Simulation summary

r²SCAN+rVV10 gives niobium pentaiodide (P1̄) a mean net atomic charge of Nb from Bader analysis of 1.75 e and a mean net atomic charge of I from Bader analysis of -0.35 e.

DFT (r2SCAN) gives Mg2SnN (R-3m) a mean net atomic charge of Mg from Bader analysis of 1.66 e, a mean net atomic charge of Sn from Bader analysis of -0.81 e and a mean net atomic charge of N from Bader analysis of -2.50 e.

DFT (r2SCAN) predicts that CrPd₂ (Pnma) has a mean net atomic charge of Cr from Bader analysis of 0.95 e and a mean net atomic charge of Pd from Bader analysis of -0.47 e.

r²SCAN+rVV10 predicts that C₆H₆N₄O₂ (P1̄) has a mean net atomic charge of C from Bader analysis of 0.91 e, a mean net atomic charge of H from Bader analysis of 0.37 e, a mean net atomic charge of O from Bader analysis of -1.25 e and a mean net atomic charge of N from Bader analysis of -1.30 e.

DFT (r2SCAN) gives HfIrRhSn (F4̄3m) a mean net atomic charge of Hf from Bader analysis of 1.79 e, a mean net atomic charge of Rh from Bader analysis of -0.85 e, a mean net atomic charge of Ir from Bader analysis of -1.51 e and a mean net atomic charge of Sn from Bader analysis of 0.58 e.

r²SCAN+rVV10 predicts that Bi₁₂CaPt₄ (Im3̄) has a mean net atomic charge of Ca from Bader analysis of 1.40 e, a mean net atomic charge of Pt from Bader analysis of -0.89 e and a mean net atomic charge of Bi from Bader analysis of 0.18 e.

DFT (r2SCAN) gives SiV₂ (Pnma) a mean net atomic charge of V from Bader analysis of 0.59 e and a mean net atomic charge of Si from Bader analysis of -1.19 e.

r²SCAN+rVV10 gives C₁₃H₈ClNO₃ (P1̄) a mean net atomic charge of C from Bader analysis of 0.11 e, a mean net atomic charge of H from Bader analysis of 0.07 e, a mean net atomic charge of O from Bader analysis of -0.70 e, a mean net atomic charge of N from Bader analysis of 0.36 e and a mean net atomic charge of Cl from Bader analysis of -0.22 e.

DFT (r2SCAN) predicts that Tl2SrMgF6 (C2/m) has a mean net atomic charge of Tl from Bader analysis of 0.86 e, a mean net atomic charge of Sr from Bader analysis of 1.70 e, a mean net atomic charge of Mg from Bader analysis of 1.79 e and a mean net atomic charge of F from Bader analysis of -0.87 e.

DFT (r2SCAN) gives Ag₂HfPd₉ (P4/mmm) a mean net atomic charge of Hf from Bader analysis of 1.88 e, a mean net atomic charge of Pd from Bader analysis of -0.24 e and a mean net atomic charge of Ag from Bader analysis of 0.15 e.

DFT (r2SCAN) gives SSeU (Pnma) a mean net atomic charge of U from Bader analysis of 2.08 e, a mean net atomic charge of Se from Bader analysis of -1.01 e and a mean net atomic charge of S from Bader analysis of -1.07 e.

DFT (r2SCAN) predicts that GaIr₂Zn₅ (Immm) has a mean net atomic charge of Ir from Bader analysis of -1.14 e, a mean net atomic charge of Zn from Bader analysis of 0.33 e and a mean net atomic charge of Ga from Bader analysis of 0.61 e.

r²SCAN+rVV10 predicts that ThSe2 (Pnma) has a mean net atomic charge of Th from Bader analysis of 2.24 e and a mean net atomic charge of Se from Bader analysis of -1.12 e.

DFT (r2SCAN) predicts that As₇Cu₉Mn₃Pr₂ (P6̄) has a mean net atomic charge of Pr from Bader analysis of 1.61 e, a mean net atomic charge of Mn from Bader analysis of 0.95 e, a mean net atomic charge of Cu from Bader analysis of 0.11 e and a mean net atomic charge of As from Bader analysis of -1.01 e.

DFT (r2SCAN) gives BeF₆TlY (P2₁/m) a mean net atomic charge of Tl from Bader analysis of 0.90 e, a mean net atomic charge of Y from Bader analysis of 2.43 e, a mean net atomic charge of Be from Bader analysis of 1.78 e and a mean net atomic charge of F from Bader analysis of -0.85 e.

DFT (r2SCAN) predicts that Al₃Ge₂La₃Zn (P6̄2m) has a mean net atomic charge of La from Bader analysis of 1.32 e, a mean net atomic charge of Zn from Bader analysis of -1.01 e, a mean net atomic charge of Al from Bader analysis of 0.11 e and a mean net atomic charge of Ge from Bader analysis of -1.63 e.

r²SCAN+rVV10 predicts that Cs₂HIO (P2₁/m) has a mean net atomic charge of Cs from Bader analysis of 0.82 e, a mean net atomic charge of O from Bader analysis of -1.33 e, a mean net atomic charge of H from Bader analysis of 0.49 e and a mean net atomic charge of I from Bader analysis of -0.80 e.

r²SCAN+rVV10 predicts that Cu₂MnSe₂SnTe₂ (C2) has a mean net atomic charge of Cu from Bader analysis of 0.32 e, a mean net atomic charge of Mn from Bader analysis of 1.02 e, a mean net atomic charge of Sn from Bader analysis of 0.98 e, a mean net atomic charge of Te from Bader analysis of -0.53 e and a mean net atomic charge of Se from Bader analysis of -0.79 e.

r²SCAN+U gives CoF₆Zn (P3̄1c) a mean net atomic charge of Zn from Bader analysis of 1.60 e, a mean net atomic charge of Co from Bader analysis of 2.02 e and a mean net atomic charge of F from Bader analysis of -0.60 e.

r²SCAN+rVV10 gives HgP2 (P-3m1) a mean net atomic charge of Hg from Bader analysis of 0.02 e and a mean net atomic charge of P from Bader analysis of -0.01 e.

r²SCAN+rVV10 gives C₆H₁₀CuN₂O₆S (P1̄) a mean net atomic charge of N from Bader analysis of -1.33 e, a mean net atomic charge of H from Bader analysis of 0.22 e, a mean net atomic charge of Cu from Bader analysis of 1.20 e, a mean net atomic charge of C from Bader analysis of 1.08 e, a mean net atomic charge of O from Bader analysis of -1.23 e and a mean net atomic charge of S from Bader analysis of 0.18 e.

DFT (r2SCAN) gives TiFeRhGa (F-43m) a mean net atomic charge of Ti from Bader analysis of 1.43 e, a mean net atomic charge of Fe from Bader analysis of -0.35 e, a mean net atomic charge of Rh from Bader analysis of -1.25 e and a mean net atomic charge of Ga from Bader analysis of 0.17 e.

DFT (r2SCAN) predicts that MoRh2B4 (Immm) has a mean net atomic charge of Mo from Bader analysis of 1.15 e, a mean net atomic charge of Rh from Bader analysis of -0.07 e and a mean net atomic charge of B from Bader analysis of -0.25 e.

DFT (r2SCAN) gives C₂LaO₆Rb (C2/c) a mean net atomic charge of Rb from Bader analysis of 0.90 e, a mean net atomic charge of La from Bader analysis of 2.31 e, a mean net atomic charge of C from Bader analysis of 2.36 e and a mean net atomic charge of O from Bader analysis of -1.32 e.